Within DFT-HSE06, C4O8N8Cl4 (P21/c) is found to have a theoretical band gap of 2.60 eV. Within r²SCAN+rVV10, AsSc₃Te₃ (P2₁/m, no. 11) is found to have a modulus of rigidity of 33 GPa and a tensile modulus of 81 GPa.